Relaxed structures from a DFT study of an O vacancy near the interface of Hf0.5Zr0.5O2/SiO2 on Si(001)

They can include metastable forms and reference structures, such as a clean host or a free molecule. Learned potentials proposed many of the starting structures, and made any amorphous part.

A periodic cell (H4Hf17O129Si122Zr16, charge +2), relaxed in r2SCAN:
288
Lattice="10.8885 0 0 0 10.8885 0 1.0861 -0.355 38.0228" pbc="T T T"
O 2.855 2.729 0.089
O 8.328 8.104 0.162
Si 4.029 3.858 0.281
Si 9.457 9.273 0.278
Si 1.597 1.733 0.406
Si 2.007 7.061 0.402
Si 4.11 9.389 0.419
Si 7.207 6.972 0.5
Si 7.51 1.802 0.583
Si 9.183 3.578 0.603
Si 2.831 0.054 1.61
Si 0.242 8.157 1.556
Si 8.48 0.02 1.725
Si 5.67 2.786 1.654
Si 3.032 5.461 1.726
Si 5.64 8.196 1.744
Si 0.11 2.765 1.844
Si 8.315 5.387 1.797
Si 4.273 1.38 2.98
Si 9.789 6.794 3.006
Si 1.538 9.538 3.006
Si 1.565 4.154 3.076
Si 4.353 6.802 3.132
Si 7.037 9.569 3.058
Si 9.794 1.296 3.194
Si 6.932 4.105 3.161
Si 5.633 0.029 4.391
Si 2.935 2.738 4.386
Si 8.357 2.706 4.442
Si 0.221 5.49 4.448
Si 2.922 8.189 4.389
Si 8.411 8.166 4.381
Si 5.655 5.467 4.543
Si 0.265 10.84 4.502
Si 1.615 1.371 5.802
Si 6.991 1.363 5.789
Si 4.262 4.08 5.813
Si 9.74 4.089 5.784
Si 1.579 6.846 5.789
Si 7.067 6.835 5.818
Si 4.293 9.541 5.772
Si 9.745 9.497 5.806
Si 8.371 -0.003 7.124
Si 0.222 2.727 7.144
Si 2.918 5.47 7.145
Si 5.67 8.191 7.15
Si 2.962 0.014 7.173
Si 5.65 2.729 7.152
Si 8.403 5.447 7.177
Si 0.22 8.159 7.176
Si 4.327 1.377 8.537
Si 9.728 1.357 8.492
Si 1.571 4.112 8.506
Si 7.015 4.077 8.518
Si 4.303 6.806 8.504
Si 1.583 9.527 8.52
Si 7.038 9.547 8.516
Si 9.761 6.803 8.55
Si 5.708 0.027 9.886
Si 11.07 -0.018 9.852
Si 8.367 2.701 9.878
Si 2.964 2.779 9.851
Si 5.656 5.441 9.875
Si 11.109 5.435 9.907
Si 2.963 8.173 9.877
Si 8.386 8.178 9.885
Si 1.573 1.385 11.106
Si 9.707 4.071 11.234
Si 1.597 6.809 11.242
Si 7.008 6.812 11.222
Si 4.368 9.535 11.213
Si 7.043 1.356 11.314
Si 4.326 4.095 11.289
Si 9.72 9.535 11.286
Si 2.978 0.081 12.423
Si 11.093 2.658 12.499
Si 2.977 5.498 12.631
Si 8.339 5.453 12.587
Si 5.715 8.182 12.63
Si 11.118 8.164 12.597
Si 8.352 -0.04 12.725
Si 5.687 2.727 12.683
Si 1.565 4.042 13.804
Si 1.682 9.592 13.766
Si 9.733 6.798 13.941
Si 4.299 1.298 13.954
Si 9.802 1.313 13.983
Si 4.297 6.908 14.029
Si 7.014 4.129 14.061
Si 7.026 9.472 14.177
Si 2.66 2.481 15.131
Si 10.925 5.184 15.117
Si 0.586 0.157 15.205
Si 8.726 2.975 15.212
Si 3.325 8.738 15.191
Si 5.115 10.383 15.256
Si 5.856 5.784 15.355
Si 8.254 7.826 15.475
O 1.581 1.37 15.66
O 9.831 4.092 15.76
O 7.072 6.761 15.87
H 0.762 5.854 16.225
O 8.12 2.212 16.545
O 3.113 3.174 16.545
O 11.3 10.226 16.637
H 5.368 -0.088 16.668
O 5.033 5.456 16.748
O 2.552 8.54 16.669
O 8.994 8.098 16.955
Si 1.422 9.316 17.531
O 6.455 3.673 17.935
Si 7.794 2.781 18.008
Si 2.551 3.35 18.04
O 1.04 4.007 18.049
Si 5.241 4.713 18.151
O 10.028 5.96 18.2
Si 9.869 7.572 18.202
O 11.332 8.255 18.295
O 9.17 3.497 18.532
Si 10.48 4.464 18.643
O 3.791 4.195 18.718
O 2.236 10.186 18.657
O 2.435 1.949 18.835
O 7.317 1.613 19.009
O 5.853 5.675 19.33
Si 2.06 0.597 19.601
O 9.109 7.975 19.643
O 6.295 10.176 19.919
O 11.359 0.602 19.988
O 8.845 -0.075 20.146
Si 7.326 0.536 20.171
O 10.751 4.532 20.259
Si 6.331 5.391 20.838
Si 10.187 0.194 20.965
O 2.886 0.53 20.999
O 7.846 4.893 21.173
Si 9.154 8.361 21.187
Hf 5.825 8.947 21.339
O 5.306 4.303 21.518
O 6.3 6.879 21.523
O 10.341 9.481 21.6
O 7.113 1.134 21.653
O 3.185 5.803 21.727
Zr 9.77 4.964 21.82
O 4.002 8.33 21.919
O 7.8 8.839 21.993
O 9.483 7.012 22.096
O 1.42 7.697 22.218
O 10.165 1.108 22.265
O 2.895 3.165 22.265
Si 3.892 4.436 22.257
Si 2.928 7.231 22.426
O 5.207 10.432 22.634
Hf 3.157 1.088 22.86
O 11.296 4.812 23.155
Zr 7.577 6.823 23.375
Zr 0.673 9.153 23.387
O 2.42 9.995 23.421
Hf 6.573 0.929 23.559
O 4.919 2.046 23.631
O 1.456 1.799 23.699
O 6.477 5.182 23.82
O 3.826 4.683 23.906
O 8.863 5.038 23.898
O 8.387 2.18 23.966
O 3.296 7.281 24.091
O 5.856 7.73 24.098
Hf 10.35 1.592 24.204
Hf 1.848 3.827 24.212
Zr 4.396 9.281 24.215
O 10.583 10.58 24.722
O 11.458 7.796 24.822
Zr 10.423 5.96 24.925
O 8.748 7.517 24.87
O 6.266 10.215 24.879
Zr 7.489 3.736 25.03
Hf 5.032 6.003 25.022
O 3.712 0.374 25.067
O 10.977 3.249 25.329
O 1.453 5.497 25.506
O 6.614 1.73 25.571
Zr 4.577 2.257 25.811
O 2.697 2.997 25.91
O 5.578 4.089 25.901
Hf 2.192 7.324 26.139
O 3.718 8.82 26.126
O 6.725 6.295 26.345
O 3.802 6.087 26.582
O 8.605 9.775 26.578
O 9.762 5.977 26.736
Zr 6.79 -0.231 26.805
O 1.411 0.807 26.831
O 9.887 1.494 26.932
O 8.001 3.784 26.929
Hf 8.278 7.63 26.891
O 1.261 9.142 26.931
Hf 10.502 10.435 26.88
Zr 2.988 10.516 27.004
Hf 0.942 2.759 27.246
O 4.729 0.863 27.373
O 6.513 8.797 27.609
Zr 6.51 4.944 27.942
O 1.944 6.915 28.146
O 9.948 7.945 28.113
O 7.294 1.134 28.221
O 10.384 3.926 28.268
Hf 8.872 2.497 28.416
O 4.927 3.63 28.401
O 2.271 3.777 28.372
Zr 3.384 5.483 28.602
O 7.995 6.222 28.628
Hf 9.917 5.852 28.902
O 5.233 6.396 28.93
O 10.576 10.379 28.904
O 2.726 9.784 28.967
Zr 11.69 8.523 29.084
O 0.912 1.875 29.35
Zr 5.623 1.888 29.277
O 7.318 3.481 29.433
Hf 5.782 8.341 29.476
O 5.43 10.489 29.697
O 3.732 1.523 29.917
O 11.08 6.919 30.192
O 9.262 1.895 30.302
Hf 2.336 2.957 30.288
O 2.923 5.066 30.454
O 7.39 8.22 30.454
Hf 3.638 10.391 30.605
Zr 10.87 0.515 30.679
O 9.534 4.708 30.799
O 4.401 8.488 30.938
O 11.704 9.374 30.974
O 5.817 2.557 31.292
Zr 7.908 3.275 31.495
O 1.955 0.886 31.639
O 1.013 3.684 31.696
Si 10.557 4.518 32.037
Si 7.708 8.411 32.033
O 7.05 4.973 32.132
O 3.461 3.345 32.157
O 2.386 7.214 32.324
O 9.164 7.831 32.279
Hf 11.153 7.873 32.277
O 9.867 0.162 32.374
O 7.474 9.964 32.38
Si 4.817 2.598 32.593
Zr 2.507 5.176 32.597
O 7.758 1.709 32.671
O 11.217 5.817 32.715
O 3.167 9.841 32.729
O 6.481 7.615 32.836
O 4.271 1.083 32.889
Si 8.383 0.267 33.021
Si 2.736 0.487 33.05
O 4.713 5.961 33.036
O 9.721 3.605 33.119
Hf 4.038 7.963 33.054
Si 6.364 5.961 33.188
O 5.43 3.313 33.913
O 11.169 8.755 34.022
O 1.915 0.797 34.36
O 2.427 5.232 34.529
O 8.229 0.088 34.629
O 7.184 5.848 34.581
Si 9.962 3.45 34.804
O 3.39 7.645 34.885
O 11.493 2.891 35.102
O 8.755 2.527 35.3
O 9.632 4.934 35.328
O 9.24 7.488 35.304
O 3.47 2.555 35.356
Si 1.942 1.966 35.512
Si 5.097 2.812 35.464
Si 10.725 8.172 35.469
O 6.176 1.579 35.594
Si 8.479 6.077 35.563
Si 2.423 6.493 35.562
Si 7.789 1.261 35.661
O 11.799 7.007 35.792
O 5.428 3.831 36.683
O 10.797 9.254 36.692
O 1.862 1.278 36.965
O 2.855 5.921 37.004
O 8.159 0.808 37.144
O 7.866 6 37.054
H 5.842 9.6 37.224
H 10.729 3.628 37.278
O 4.112 7.897 37.954

A periodic cell (H4Hf17O129Si122Zr16, charge +2), relaxed in r2SCAN:
288
Lattice="10.8885 0 0 0 10.8885 0 1.0861 -0.355 38.0228" pbc="T T T"
O 2.853 2.725 0.088
O 8.328 8.099 0.163
Si 4.027 3.854 0.281
Si 9.457 9.268 0.277
Si 1.597 1.727 0.405
Si 2.009 7.058 0.4
Si 4.11 9.384 0.419
Si 7.209 6.965 0.502
Si 7.511 1.797 0.576
Si 9.183 3.574 0.6
Si 2.833 0.051 1.611
Si 0.244 8.155 1.556
Si 8.481 0.018 1.723
Si 5.672 2.783 1.651
Si 3.033 5.459 1.726
Si 5.641 8.193 1.744
Si 0.111 2.763 1.843
Si 8.319 5.382 1.8
Si 4.275 1.378 2.98
Si 9.791 6.793 3.007
Si 1.539 9.536 3.007
Si 1.566 4.153 3.076
Si 4.354 6.8 3.133
Si 7.038 9.568 3.058
Si 9.794 1.294 3.193
Si 6.933 4.102 3.16
Si 5.636 0.029 4.391
Si 2.938 2.738 4.387
Si 8.359 2.705 4.443
Si 0.224 5.49 4.449
Si 2.924 8.189 4.391
Si 8.413 8.166 4.382
Si 5.657 5.466 4.543
Si 0.266 10.84 4.503
Si 1.618 1.372 5.803
Si 6.993 1.363 5.791
Si 4.264 4.081 5.814
Si 9.743 4.09 5.785
Si 1.581 6.846 5.792
Si 7.069 6.835 5.819
Si 4.295 9.542 5.774
Si 9.747 9.498 5.808
Si 8.375 -0.001 7.127
Si 0.225 2.73 7.146
Si 2.922 5.472 7.148
Si 2.965 0.017 7.175
Si 5.653 2.731 7.153
Si 8.407 5.45 7.179
Si 0.223 8.162 7.178
Si 5.674 8.193 7.152
Si 4.329 1.381 8.54
Si 9.731 1.361 8.494
Si 1.574 4.115 8.51
Si 7.018 4.081 8.521
Si 4.306 6.81 8.507
Si 1.586 9.531 8.523
Si 7.041 9.55 8.52
Si 9.764 6.806 8.553
Si 5.712 0.032 9.889
Si 11.075 -0.012 9.856
Si 8.372 2.706 9.881
Si 2.968 2.784 9.856
Si 5.66 5.446 9.878
Si 11.113 5.44 9.911
Si 2.967 8.179 9.88
Si 8.39 8.182 9.89
Si 1.576 1.391 11.112
Si 9.711 4.076 11.239
Si 1.602 6.816 11.245
Si 7.012 6.817 11.226
Si 4.371 9.543 11.217
Si 7.048 1.362 11.318
Si 4.33 4.102 11.293
Si 9.725 9.54 11.29
Si 2.981 0.087 12.431
Si 11.099 2.666 12.507
Si 2.982 5.508 12.636
Si 8.343 5.457 12.592
Si 5.72 8.192 12.633
Si 11.124 8.172 12.603
Si 8.359 -0.033 12.729
Si 5.693 2.735 12.686
Si 1.571 4.052 13.81
Si 1.687 9.599 13.777
Si 9.738 6.804 13.943
Si 4.304 1.308 13.958
Si 9.808 1.32 13.99
Si 4.301 6.923 14.032
Si 7.017 4.135 14.069
Si 7.034 9.48 14.18
Si 2.668 2.493 15.137
Si 10.928 5.192 15.122
Si 0.593 0.168 15.216
Si 8.73 2.979 15.222
Si 3.334 8.753 15.203
Si 5.125 10.395 15.259
Si 5.86 5.799 15.355
Si 8.264 7.834 15.48
O 1.587 1.384 15.663
O 9.833 4.1 15.765
O 7.081 6.77 15.874
H 0.758 5.864 16.233
O 8.131 2.215 16.558
O 3.121 3.186 16.551
H 5.379 -0.075 16.671
O 5.026 5.482 16.743
O 2.573 8.571 16.688
O 11.314 10.247 16.655
O 9.01 8.104 16.958
Si 1.438 9.341 17.551
O 6.467 3.707 17.907
Si 7.797 2.806 18.011
Si 2.562 3.367 18.047
O 1.052 4.027 18.056
Si 5.249 4.738 18.143
O 10.041 5.981 18.236
Si 9.884 7.594 18.212
O 11.348 8.272 18.303
O 9.176 3.519 18.532
O 3.804 4.215 18.719
Si 10.491 4.476 18.655
O 2.241 10.209 18.688
O 2.451 1.97 18.849
O 7.302 1.666 19.036
O 5.868 5.7 19.317
Si 2.066 0.627 19.627
O 9.123 8.022 19.647
O 6.288 10.222 19.932
O 11.358 0.642 19.988
O 8.838 -0.023 20.157
Si 7.317 0.584 20.194
O 10.761 4.516 20.271
Si 6.33 5.439 20.832
Si 10.184 0.252 20.97
O 2.874 0.569 21.035
O 7.851 4.968 21.189
Si 9.162 8.411 21.19
Hf 5.821 9 21.355
O 5.306 4.35 21.511
O 6.28 6.932 21.503
O 10.338 9.541 21.613
O 7.1 1.164 21.68
O 3.184 5.848 21.705
Zr 9.79 5.013 21.819
O 3.997 8.378 21.918
O 7.801 8.873 21.994
O 9.501 7.064 22.099
Si 3.89 4.482 22.248
O 1.423 7.751 22.193
O 10.164 1.183 22.259
O 2.897 3.205 22.272
Si 2.925 7.273 22.41
O 5.171 10.49 22.65
Hf 3.182 1.136 22.897
O 11.309 4.851 23.158
Zr 7.577 6.857 23.347
Zr 0.679 9.186 23.383
O 2.424 10.033 23.465
Hf 6.534 0.972 23.588
O 1.462 1.831 23.717
O 4.916 2.107 23.667
O 6.476 5.234 23.8
O 3.816 4.751 23.89
O 8.866 5.041 23.879
O 8.367 2.192 23.986
O 3.279 7.321 24.082
O 5.85 7.766 24.079
Hf 10.347 1.632 24.202
Hf 1.868 3.851 24.216
Zr 4.389 9.319 24.225
O 10.576 10.616 24.711
O 11.441 7.806 24.798
Zr 10.413 5.962 24.927
O 8.73 7.503 24.874
O 6.277 10.223 24.872
Zr 7.478 3.764 24.995
Hf 5.025 6.048 25.008
O 3.736 0.412 25.125
O 10.978 3.287 25.33
O 1.447 5.517 25.517
O 6.59 1.74 25.617
O 5.585 4.142 25.849
O 2.705 3.023 25.912
Zr 4.609 2.307 26.016
Hf 2.173 7.348 26.107
O 3.71 8.816 26.126
O 6.703 6.305 26.348
O 3.784 6.099 26.578
O 8.614 9.749 26.579
O 9.763 5.99 26.744
O 1.417 0.826 26.843
Zr 6.782 10.635 26.801
O 9.894 1.523 26.913
O 8 3.785 26.903
Hf 8.265 7.615 26.896
O 1.228 9.148 26.919
Hf 10.491 10.465 26.863
Zr 2.982 10.508 27.002
Hf 0.948 2.776 27.237
O 4.78 0.712 27.43
O 6.505 8.775 27.627
Zr 6.474 4.89 27.886
O 5.008 3.316 28.117
O 1.903 6.944 28.132
O 7.352 1.07 28.234
O 9.899 7.927 28.169
O 10.388 3.935 28.27
Hf 8.865 2.505 28.403
O 2.312 3.775 28.37
Zr 3.289 5.546 28.591
O 7.955 6.173 28.61
Hf 9.885 5.849 28.917
O 5.198 6.306 28.923
O 10.558 10.393 28.893
O 2.708 9.761 28.969
Zr 11.644 8.535 29.087
Zr 5.665 1.76 29.299
O 0.919 1.884 29.348
O 7.286 3.454 29.42
Hf 5.771 8.273 29.477
O 5.449 10.441 29.76
O 3.738 1.487 29.914
O 11.085 6.904 30.198
O 9.263 1.911 30.293
Hf 2.354 2.936 30.29
O 2.96 5.037 30.455
O 7.368 8.158 30.468
Hf 3.625 10.356 30.603
Zr 10.86 0.527 30.673
O 9.513 4.708 30.802
O 4.37 8.431 30.916
O 11.671 9.373 30.976
O 5.792 2.565 31.285
Zr 7.887 3.275 31.483
O 1.954 0.873 31.637
O 1.006 3.685 31.669
Si 10.547 4.505 32.03
Si 7.697 8.389 32.039
O 7.045 4.973 32.135
O 3.437 3.317 32.181
O 2.373 7.197 32.326
O 9.154 7.812 32.285
Hf 11.143 7.858 32.277
O 9.858 0.175 32.368
O 7.476 9.95 32.358
O 7.734 1.698 32.646
Si 4.808 2.586 32.598
Zr 2.492 5.159 32.596
O 11.205 5.8 32.718
O 3.169 9.826 32.718
O 4.276 1.067 32.898
O 6.468 7.609 32.856
Si 8.37 0.262 33.007
Si 2.739 0.475 33.047
O 4.706 5.946 33.04
O 9.72 3.584 33.111
Hf 4.031 7.942 33.053
Si 6.356 5.951 33.198
O 5.427 3.305 33.914
O 11.161 8.744 34.02
O 1.919 0.779 34.359
O 2.42 5.221 34.528
O 8.209 0.082 34.613
O 7.177 5.834 34.589
Si 9.959 3.435 34.796
O 3.382 7.633 34.882
O 11.489 2.874 35.096
O 8.749 2.514 35.289
O 9.629 4.919 35.321
O 9.236 7.474 35.305
O 3.465 2.547 35.356
Si 1.94 1.952 35.509
Si 5.092 2.805 35.465
Si 10.72 8.162 35.468
O 6.17 1.572 35.598
Si 8.478 6.062 35.565
Si 2.417 6.481 35.562
Si 7.781 1.251 35.656
O 11.793 6.996 35.791
O 5.423 3.827 36.682
O 10.794 9.246 36.689
O 1.861 1.267 36.965
O 2.853 5.915 37.004
O 8.161 0.799 37.137
O 7.871 5.986 37.059
H 5.843 9.597 37.225
H 10.73 3.626 37.275
O 4.114 7.893 37.95

A periodic cell (H4Hf17O129Si122Zr16, charge +2), relaxed in r2SCAN:
288
Lattice="10.8885 0 0 0 10.8885 0 1.0861 -0.355 38.0228" pbc="T T T"
O 2.857 2.755 0.186
O 8.326 8.132 0.238
Si 9.473 9.282 0.233
Si 4.041 3.873 0.26
Si 2.02 7.056 0.346
Si 1.596 1.747 0.394
Si 4.12 9.408 0.396
Si 7.525 1.813 0.535
Si 7.215 6.974 0.47
Si 9.2 3.598 0.577
Si 0.255 8.158 1.544
Si 2.84 0.068 1.613
Si 8.492 0.037 1.711
Si 5.687 2.794 1.651
Si 3.037 5.477 1.727
Si 5.644 8.207 1.734
Si 8.325 5.391 1.797
Si 0.104 2.778 1.852
Si 4.28 1.395 2.964
Si 9.795 6.808 2.985
Si 1.537 9.548 2.987
Si 7.043 9.585 3.03
Si 1.567 4.169 3.057
Si 4.349 6.824 3.118
Si 9.786 1.312 3.188
Si 6.934 4.118 3.151
Si 5.638 0.042 4.387
Si 2.935 2.751 4.386
Si 0.217 5.499 4.447
Si 2.917 8.208 4.396
Si 8.41 8.178 4.375
Si 0.26 -0.039 4.497
Si 8.353 2.722 4.454
Si 5.647 5.48 4.537
Si 1.606 1.385 5.788
Si 6.984 1.375 5.785
Si 4.255 4.097 5.803
Si 9.736 4.107 5.779
Si 7.058 6.849 5.802
Si 1.571 6.857 5.781
Si 9.738 9.512 5.795
Si 4.29 9.562 5.762
Si 8.362 0.007 7.133
Si 2.951 0.032 7.176
Si 0.214 2.74 7.151
Si 5.637 2.744 7.156
Si 2.91 5.483 7.153
Si 8.39 5.463 7.18
Si 0.205 8.172 7.179
Si 5.662 8.204 7.153
Si 4.31 1.395 8.534
Si 9.713 1.374 8.488
Si 1.559 4.128 8.505
Si 6.997 4.098 8.511
Si 4.293 6.824 8.503
Si 9.739 6.823 8.546
Si 1.569 9.542 8.508
Si 7.023 9.558 8.517
Si 5.686 0.038 9.895
Si 11.052 -0.01 9.857
Si 8.342 2.718 9.884
Si 2.95 2.797 9.867
Si 5.643 5.46 9.892
Si 11.092 5.457 9.91
Si 2.946 8.193 9.884
Si 8.361 8.187 9.908
Si 1.558 1.388 11.096
Si 9.677 4.101 11.217
Si 1.577 6.834 11.238
Si 4.348 9.547 11.219
Si 7.016 1.37 11.311
Si 4.309 4.12 11.299
Si 6.979 6.831 11.251
Si 9.698 9.548 11.288
Si 2.956 0.095 12.452
Si 11.058 2.669 12.473
Si 2.953 5.532 12.644
Si 8.327 5.469 12.624
Si 11.098 8.18 12.618
Si 8.317 -0.033 12.729
Si 5.666 2.743 12.697
Si 5.67 8.199 12.677
Si 1.519 4.061 13.745
Si 1.655 9.61 13.781
Si 9.775 1.331 13.941
Si 4.271 1.325 13.97
Si 9.724 6.822 13.968
Si 6.992 4.133 14.067
Si 4.226 6.95 14.08
Si 6.993 9.496 14.195
Si 2.605 2.534 15.12
Si 10.93 5.192 15.132
Si 0.533 0.186 15.218
Si 8.712 2.963 15.234
Si 3.261 8.809 15.297
Si 5.096 10.431 15.298
Si 5.813 5.784 15.37
Si 8.235 7.851 15.518
O 1.544 1.397 15.616
O 9.832 4.082 15.685
O 7.042 6.773 15.772
H 0.834 5.82 16.209
O 8.158 2.159 16.528
O 3.023 3.341 16.45
O 11.17 10.246 16.596
H 5.388 -0.018 16.69
O 2.48 8.711 16.75
O 5.042 5.469 16.756
O 8.901 8.096 16.986
Si 1.25 9.389 17.617
O 6.435 3.588 17.773
Si 7.793 2.728 18.017
Si 2.547 3.382 18.013
O 10.01 5.907 18.005
O 1.022 3.982 18.089
Si 5.276 4.657 18.143
Si 9.774 7.494 18.244
O 11.215 8.227 18.24
O 9.16 3.488 18.485
O 2.627 1.897 18.601
O 3.795 4.217 18.662
Si 10.453 4.483 18.679
O 1.879 10.305 18.77
O 7.304 1.556 18.975
O 5.95 5.545 19.306
Si 2.001 0.806 19.624
O 8.995 7.735 19.656
O 11.445 1.372 20.042
O 6.669 10.103 20.008
O 10.675 4.707 20.25
Si 7.505 0.605 20.27
O 9.106 0.419 20.41
Si 6.362 5.204 20.842
O 2.938 0.607 20.917
O 7.805 4.536 21.119
Si 10.238 1.373 21.153
Si 9.224 8.009 21.252
Hf 6.006 8.829 21.338
O 5.259 4.174 21.464
O 6.364 6.689 21.505
O 10.382 9.022 21.539
O 7.024 1.278 21.652
O 3.236 5.775 21.713
Zr 9.684 4.328 21.862
O 4.143 8.258 21.921
O 9.371 6.606 22.108
O 7.873 8.591 22.062
O 2.846 3.155 22.229
Si 3.879 4.387 22.247
O 1.533 7.716 22.19
O 10.766 0.45 22.444
Si 3.002 7.212 22.408
O 5.409 10.305 22.599
Hf 3.163 1.065 22.826
O 11.263 4.689 23.147
Zr 11.544 9.292 23.13
Zr 7.605 6.658 23.347
O 2.553 10.004 23.287
Hf 6.602 0.881 23.545
O 4.919 1.97 23.616
O 1.58 1.789 23.792
O 6.463 5.032 23.838
O 8.476 2.042 23.947
O 3.845 4.61 23.902
O 8.861 4.89 23.949
O 3.344 7.223 24.078
O 5.884 7.636 24.076
Zr 4.435 9.216 24.146
Hf 10.453 1.492 24.18
Hf 1.852 3.811 24.219
Zr 10.454 6.043 24.725
O 11.487 7.857 24.687
O 8.743 7.475 24.816
O 10.687 10.548 24.849
O 6.255 10.174 24.908
Zr 7.53 3.648 25.047
Hf 5.048 5.951 25.015
O 3.723 0.335 25.09
O 11.038 3.119 25.361
O 1.423 5.501 25.432
O 6.642 1.701 25.542
Zr 4.576 2.225 25.769
O 2.733 3.006 25.958
O 5.608 4.043 25.972
Hf 2.157 7.329 26.037
O 3.725 8.768 26.068
O 6.734 6.273 26.345
O 9.831 6.006 26.622
O 3.78 6.055 26.556
O 8.624 9.741 26.565
Hf 8.325 7.584 26.814
Zr 6.821 10.628 26.792
O 1.46 0.766 26.926
O 1.301 9.109 26.937
Hf 10.526 10.375 26.893
Zr 3.042 10.475 26.947
O 9.928 1.437 27.037
O 8.026 3.749 26.955
Hf 0.969 2.709 27.226
O 4.753 0.874 27.38
O 6.53 8.781 27.61
Zr 6.526 4.925 27.932
O 1.874 6.836 28.089
O 10.001 7.956 28.063
O 7.307 1.124 28.225
O 10.415 3.908 28.254
Hf 8.9 2.486 28.42
O 2.277 3.758 28.393
O 4.93 3.644 28.483
Zr 3.378 5.475 28.54
O 8.072 6.173 28.582
Hf 10.002 5.861 28.774
O 5.239 6.396 28.911
O 2.806 9.682 28.939
O 10.631 10.334 28.963
Zr 0.867 8.504 29.055
Zr 5.636 1.871 29.252
O 0.937 1.864 29.426
Hf 5.803 8.323 29.449
O 7.326 3.454 29.453
O 5.433 10.453 29.706
O 3.754 1.486 29.953
O 11.072 6.937 30.195
O 9.274 1.866 30.33
Hf 2.384 2.951 30.276
O 2.926 5.097 30.447
O 7.412 8.192 30.447
Hf 3.631 10.345 30.579
Zr 10.912 0.495 30.677
O 9.571 4.665 30.798
O 4.441 8.457 30.971
O 0.957 9.359 30.981
O 5.867 2.507 31.317
Zr 7.948 3.249 31.457
O 2.005 0.867 31.687
O 1.072 3.677 31.722
Si 10.601 4.505 32.017
Si 7.733 8.418 32.011
O 3.522 3.363 32.149
O 7.103 4.955 32.148
Hf 11.182 7.861 32.204
O 2.417 7.219 32.341
O 9.194 7.869 32.303
O 9.905 0.116 32.398
O 7.481 9.971 32.372
Zr 2.537 5.181 32.534
Si 4.862 2.602 32.592
O 7.822 1.724 32.733
O 11.245 5.814 32.701
O 6.528 7.611 32.848
O 3.261 9.845 32.779
Si 8.418 0.256 33.004
O 4.309 1.13 33.02
O 4.757 5.954 33.041
Hf 4.09 7.959 33.017
Si 2.798 0.481 33.072
O 9.791 3.598 33.142
Si 6.404 5.958 33.167
O 5.461 3.341 33.927
O 11.236 8.715 34.01
O 1.965 0.781 34.396
O 2.444 5.212 34.515
O 8.253 0.065 34.633
O 7.215 5.843 34.588
Si 10.006 3.444 34.787
O 3.444 7.636 34.903
O 11.527 2.889 35.158
O 8.821 2.514 35.35
O 9.289 7.472 35.347
O 3.504 2.56 35.44
Si 5.128 2.82 35.439
O 9.665 4.913 35.371
Si 10.787 8.144 35.429
Si 1.976 1.966 35.502
Si 8.516 6.062 35.534
Si 2.469 6.479 35.509
Si 7.824 1.258 35.623
O 6.215 1.602 35.627
O 11.858 7.009 35.86
O 5.447 3.831 36.699
O 10.815 9.244 36.678
O 1.876 1.285 36.986
O 2.905 5.899 36.985
O 8.163 0.793 37.138
O 7.895 5.999 37.051
H 5.85 9.625 37.211
H 10.799 3.689 37.291
O 4.117 7.917 37.98
